DFT results

crystal; space group; method; E_form [eV/atom]
CsHfReN4; R-3m, rhombohedral; DFT-r2SCAN; -0.8
AgHF2; I4/mcm; DFT-r2SCAN; -1.5
Sr2Ca2NiFeMo2O12; P21/c, monoclinic; DFT-r2SCAN; -2.5
ordered W0.75Mo0.25C; Fmm2, orthorhombic; DFT-r2SCAN; -0.2
MnCo; P4mm, tetragonal; DFT-r2SCAN; -0.1
Y2In4O9; P-3c1; DFT-r2SCAN; -2.5
MgZnTeSe; R3m, rhombohedral; HSEsol; -1.0
Li47MoO23N; Pm; DFT-r2SCAN; -1.8
Cr3H3SiCO6; P-3, trigonal; r²SCAN+U+rVV10; -1.8
AgCu2TaTe4; P-42m; r²SCAN+rVV10; -0.3
Hf2CBi2; R-3m, rhombohedral; r²SCAN+rVV10; -0.6
TiV2CrTc2; Cmmm, orthorhombic; DFT-r2SCAN; -0.3
SrTe2O7; P212121, orthorhombic; r²SCANh; -1.5
Ba3Ti2Nb2O12; Pn-3m, cubic; DFT-HSE06; -3.0
ScZr4N; C2/c; DFT-r2SCAN; -0.7
W9PoO30; P-1, triclinic; r²SCAN+U; -2.0
MoRe16OsAs42; Cm, monoclinic; r²SCAN+rVV10; -0.1
W7Zn; Cmme, orthorhombic; DFT-r2SCAN; 0.0
HgCdHf2O6; R3; DFT-HSE06; -2.4
Sr9Bi2Te6; P-31m, trigonal; r²SCAN+rVV10; -1.7
Ba8Pd2Au3; C2/m; r²SCAN+rVV10; -0.5
PdAuSb3; Pm; DFT-r2SCAN; -0.1
Sr8NiFe6RhO24; Pm-3m, cubic; DFT-r2SCAN; -2.2
Ni3In2Sb; P3m1, trigonal; DFT (LDA); -0.2